{"compound": "AlCu₂InO₄", "space_group": "R-3m", "method": "GGA-PBE", "remark": "doubtful: it includes the strain energy of another functional's geometry", "formation energy from the elements [eV per atom]": -1.49}
{"compound": "HfSi₂", "space_group": "P6/mmm", "method": "GGA-PBEsol", "mean density of states in a window of roughly ±0.2 eV centred on EF [states/eV per atom]": 0.529, "⟨vF⟩ [10⁵ m/s]": 7.514, "relative energy E_rel (reference: Cmcm structure) [meV atom⁻¹]": 416.0}